DFT results

Compound & Symmetry & Theory & Result \\
\hline
AgPb2US5 & Cmc21 & r²SCAN+rVV10 shifted to the HSE06 gap & long-wavelength refractive index 2.94; ε$_{inf}$ 8.63; 589 nm refractive index 3.40; optical birefringence (λ → ∞) 0.288; double refraction for 589 nm light 0.480; direct absorption onset at α = 1 μm⁻¹ 1.85 eV \\
NbSe$_2$Cl$_2$ & P$\bar{1}$, No. 2 & r²SCAN+rVV10 shifted to the HSE06 gap & long-wavelength refractive index 2.56; ε$_{inf}$ 6.54; 589 nm refractive index 2.79; optical birefringence (λ → ∞) 0.198; double refraction for 589 nm light 0.340; direct absorption onset at α = 1 μm⁻¹ 1.96 eV \\
C$_{15}$H$_{10}$F$_5$NO & Cc, No. 9 & r²SCAN+rVV10 shifted to the HSE06 gap & long-wavelength refractive index 1.71; ε$_{inf}$ 2.93; 589 nm refractive index 1.75; optical birefringence (λ → ∞) 0.222; double refraction for 589 nm light 0.251; Abbe coefficient 24 \\
PbCoOsO6 & P312 & r²SCAN+U shifted to the HSE06 gap & long-wavelength refractive index 3.39; ε$_{inf}$ 11.5; 589 nm refractive index 4.19; optical birefringence (λ → ∞) 0.023; double refraction for 589 nm light 0.057; direct absorption onset at α = 1 μm⁻¹ 0.91 eV \\
C28H34CdN6O10 & P-1 & r²SCAN+rVV10 shifted to the HSE06 gap & long-wavelength refractive index 1.73; ε$_{inf}$ 2.99; 589 nm refractive index 1.77; optical birefringence (λ → ∞) 0.280; double refraction for 589 nm light 0.323; Abbe coefficient 24 \\
RbK2Cu3Sb2 & R-3m & r²SCAN+rVV10 shifted to the HSE06 gap & long-wavelength refractive index 2.78; ε$_{inf}$ 7.73; 589 nm refractive index 3.63; optical birefringence (λ → ∞) 0.047; double refraction for 589 nm light 0.499; direct absorption onset at α = 1 μm⁻¹ 1.83 eV \\
CsSbO(OH)$_4$ & P$\bar{1}$, No. 2 & r²SCAN shifted to the HSE06 gap & long-wavelength refractive index 1.63; ε$_{inf}$ 2.65; 589 nm refractive index 1.64; optical birefringence (λ → ∞) 0.021; double refraction for 589 nm light 0.021; Abbe coefficient 58 \\
MgMnSnCl$_6$ & P$\bar{3}$1c, No. 163 & r²SCAN+U+rVV10 shifted to the HSE06 gap & long-wavelength refractive index 1.95; ε$_{inf}$ 3.79; 589 nm refractive index 2.01; optical birefringence (λ → ∞) 0.001; double refraction for 589 nm light 0.003; Abbe coefficient 20 \\